Computed values

Within r2SCAN+rVV10, Ba₂CdP₂ [Cmc2₁] is found to have a shear elastic modulus of 25.3 GPa, a Young modulus of 63.5 GPa, a ν of 0.26, a D_calc of 4.93 g cm⁻³, an incompressibility K of 43.1 GPa and an A^U of 0.41. Within DFT (r2SCAN), Pt₂CrAl [P4/mmm] is found to have a platinum 5d occupation number per atom of 9.0, a platinum 5d band centre (filled states only, Fermi level at zero) of -4.15 eV, a chromium 3d occupation number per atom of 4.9, a chromium 3d band centre (filled states only, Fermi level at zero) of -2.36 eV, an aluminum 3p occupation number per atom of 2.2 and an aluminum 3p band centre (filled states only, Fermi level at zero) of -4.83 eV. SrAlO(BO₃) [Pccn] was studied in DFT (r2SCAN), where its incompressibility equals 72 GPa. La₃GdZr₄O₁₄ [R-3m] was studied in hybrid DFT (HSE06), where its theoretical VBM–CBM gap equals 5.30 eV. Within r2SCAN+U+rVV10 shifted to the HSE06 gap, Cs₃MnCl₆ [I4/mmm] is found to have a no(589 nm) of 1.85 and a nc(589 nm) of 1.65. Within hybrid DFT (HSE06), RhNb₄S₈ [P6₃/mmc] is found to have a theoretical VBM–CBM gap of 0.00 eV. Within DFT (r2SCAN), V₅NiPt₄ [P4/mmm] is found to have an elastic stiffness C11 of 438 GPa, an elastic stiffness C12 of 39.5 GPa, an elastic stiffness C13 of 149 GPa, an elastic stiffness C33 of 377 GPa, an elastic stiffness C44 of 151 GPa and an elastic stiffness C66 of 59.4 GPa. LaAu6Al [P4/mmm] was studied in DFT (r2SCAN), where its density of states at the Fermi level equals 0.34 per eV per atom. Within DFT (r2SCAN), Sc₅S₂ [C2/c] is found to have a free-carrier plasma energy without interband screening of 1.71 eV, a minimum unscreened ħω_p over polarizations of 1.29 eV, an energy of the lowest-lying plasmon of 17.25 eV, a plasmonic quality factor −ε1/ε2 at 633 nm of 0.00, a solar absorptance of an opaque sample of 50 % and a luminous transmittance T_lum for a 10 nm thin film of 38 %. Within r2SCAN+rVV10, Rb₂USb₂S₆ [C2/m] is found to have a modulus of the antimony nuclear quadrupole coupling e²Qq/h of 37.2 MHz and a frequency of the uppermost Sb NQR line of 10.8 MHz. Within DFT (r2SCAN), Ba₃Au₂Si₄ [C2/m] is found to have a shortest Si–Si distance of 2.37 Å, an Au–Si nearest-neighbor distance of 2.49 Å, a Ba–Si nearest-neighbor distance of 3.49 Å and a Ba–Au nearest-neighbor distance of 3.52 Å. Tl₃AsS₃ [R3m] was studied in hybrid DFT (HSE06), where its theoretical Eg (direct) equals 1.50 eV, its theoretical band gap with SOC equals 1.44 eV and its theoretical minimum direct band gap with spin-orbit coupling equals 1.44 eV. LaNb2Ir2 [I4/mmm] was studied in DFT (r2SCAN), where its lanthanum 5d occupation number per atom equals 2.2, its lanthanum 5d band centre (filled states only, Fermi level at zero) equals -2.38 eV, its lanthanum 4f occupation number per atom equals 0.2, its lanthanum 4f band centre (filled states only, Fermi level at zero) equals -2.08 eV, its niobium 4d occupation number per atom equals 4.2 and its niobium 4d band centre (filled states only, Fermi level at zero) equals -2.93 eV. Within DFT (r2SCAN), Y2Cu3In [Fmmm] is found to have a CIE 1976 lightness of 83, a color coordinate a* of 1, a yellowness (b*) of 23 and a C* of 23. RaNiOsO6 [P312] was studied in hybrid DFT (HSE06), where its max abs(m) in Ni atomic spheres equals 1.68 μ_B. Within DFT (r2SCAN), BaAl2Si2 [P-3m1] is found to have a real relative permittivity (n² − k²) at 633 nm of 14 and an imaginary part of the dielectric constant at a wavelength of 633 nm of 8.1.